DFT (LDA) predicts that CuInSeS [P1] (58% unlike-species pairs, P1 ordering) (remark: doubtful: it includes the strain energy of another functional's geometry) has an E<sub>f</sub> of -0.48 eV atom⁻¹.
DFT (r2SCAN) predicts that YAuSnS3 [Cmcm] has an E<sub>f</sub> of -1.18 eV atom⁻¹.
hybrid DFT (HSE06) gives Ta2NiMo6 [C2/m] an E<sub>f</sub> of 0.07 eV atom⁻¹.
PET-OMat-S (machine-learned potential) predicts that Ta<sub>3</sub>Mo<sub>4</sub> [I4mm] has an E<sub>f</sub> of -0.13 eV atom⁻¹.
HSE06+D3(BJ) gives Nb<sub>2</sub>WS<sub>2</sub>Se<sub>4</sub> [P3m1] (remark: doubtful: it includes the strain energy of another functional's geometry) an E<sub>f</sub> of -0.89 eV atom⁻¹.
AM05 gives TaRuFeIn [F-43m] an E<sub>f</sub> of -0.18 eV atom⁻¹.
DFT (PBEsol) gives YGaCO [P6<sub>3</sub>mc] an E<sub>f</sub> of -1.41 eV atom⁻¹.
DFT (PBEsol) predicts that Ti<sub>5</sub>Al [P-62m] has an E<sub>f</sub> of -0.16 eV atom⁻¹.